First-principles data

RPBE run on Rh3 Sc4 Sn1 (112) surface in P4/mmm (remark: on (112), next to Rh and Sc) finished: barrier to splitting gaseous N2 in RPBE = 0.66 eV, barrier to splitting adsorbed N2 in RPBE = 0.86 eV, transition-state energy for splitting N2 in RPBE = 0.66 eV, energy of N2's fragments side by side in RPBE = -0.66 eV
RPBE run on Al1 La1 Ru1 (101) surface in Pnma (remark: on (101), next to La and Ru) finished: barrier to splitting gaseous N2 in RPBE = 1.02 eV, barrier to splitting adsorbed N2 in RPBE = 1.75 eV, transition-state energy for splitting N2 in RPBE = 1.02 eV
RPBE run on Al8 Ca2 Fe9 (0001) surface in R-3m (remark: on the Al side of (0001), nearest to Fe) finished: barrier to splitting gaseous N2 in RPBE = 0.03 eV
RPBE run on Co3 Ga1 Sc2 (10-12) surface in P63/mmc (remark: on (10−12)) finished: barrier to splitting gaseous N2 in RPBE = 0.00 eV
RPBE run on C4 Hf3 U1 (100) surface in Cmmm (remark: on the UHfC2 side of (100), next to C, Hf and U) finished: barrier to splitting gaseous N2 in RPBE = 1.05 eV, energy of N2's fragments side by side in RPBE = -1.21 eV
RPBE run on La4ZnTe3 in Pm-3m, (100) surface (remark: on the La2ZnTe side of (100), next to La and Zn) finished: barrier to splitting gaseous N2 in RPBE = 0.31 eV, barrier to splitting adsorbed N2 in RPBE = 0.67 eV, energy of N2's fragments side by side in RPBE = -1.82 eV
RPBE run on Co4 Ni4 Sc5 Si2 (100) surface in I41/a (remark: on the ScNi side of (100), nearest to Co and Sc) finished: barrier to splitting gaseous N2 in RPBE = 0.09 eV
RPBE run on Cu2 La2 Rh1 (010) surface in Cmcm (remark: on (010), next to La and Rh) finished: barrier to splitting gaseous N2 in RPBE = 0.94 eV, energy of N2's fragments side by side in RPBE = -0.47 eV
RPBE run on In1 La1 Ni1 (210) surface in Pnma (remark: on (210), next to La and Ni) finished: barrier to splitting gaseous N2 in RPBE = 0.88 eV, barrier to splitting adsorbed N2 in RPBE = 1.23 eV, transition-state energy for splitting N2 in RPBE = 0.88 eV
RPBE run on Co1 P1 W1 (210) surface in Pnma (remark: on (210), next to Co and W) finished: barrier to splitting gaseous N2 in RPBE = 1.45 eV, barrier to splitting adsorbed N2 in RPBE = 2.00 eV, transition-state energy for splitting N2 in RPBE = 1.45 eV, energy of N2's fragments side by side in RPBE = 0.81 eV
RPBE run on Ca2Ir2Al in C2/c, (11-1) surface (remark: on (11−1), nearest to Ir) finished: barrier to splitting gaseous N2 in RPBE = 1.64 eV, barrier to splitting adsorbed N2 in RPBE = 2.44 eV, transition-state energy for splitting N2 in RPBE = 1.64 eV, energy of N2's fragments side by side in RPBE = -0.03 eV
RPBE run on tantalum phosphide (112) surface in I41md (remark: on the Ta side of (112), next to P and Ta) finished: barrier to splitting gaseous N2 in RPBE = 1.02 eV, barrier to splitting adsorbed N2 in RPBE = 1.84 eV, transition-state energy for splitting N2 in RPBE = 1.02 eV, energy of N2's fragments side by side in RPBE = -0.22 eV
RPBE run on Er3 Ge3 Rh2 (010) surface in Cmcm (remark: on (010), nearest to Ge) finished: barrier to splitting gaseous N2 in RPBE = 0.99 eV, barrier to splitting adsorbed N2 in RPBE = 1.29 eV, transition-state energy for splitting N2 in RPBE = 0.99 eV, energy of N2's fragments side by side in RPBE = -0.49 eV
RPBE run on MnFe6Si in Pm-3, (211) surface (remark: on (211), next to Fe and Mn) finished: barrier to splitting gaseous N2 in RPBE = 0.41 eV, barrier to splitting adsorbed N2 in RPBE = 0.64 eV, transition-state energy for splitting N2 in RPBE = 0.41 eV, energy of N2's fragments side by side in RPBE = -0.96 eV
RPBE run on Co1 Hf1 P1 (210) surface in Pnma (remark: on (210), next to Co and Hf) finished: barrier to splitting gaseous N2 in RPBE = 1.97 eV, barrier to splitting adsorbed N2 in RPBE = 2.32 eV, transition-state energy for splitting N2 in RPBE = 1.97 eV
RPBE run on Fe1 P1 Zr1 (11-21) surface in P-62m (remark: on the ZrP side of (11−21), next to Fe and Zr) finished: barrier to splitting gaseous N2 in RPBE = 0.49 eV, barrier to splitting adsorbed N2 in RPBE = 1.03 eV, transition-state energy for splitting N2 in RPBE = 0.49 eV, energy of N2's fragments side by side in RPBE = -0.98 eV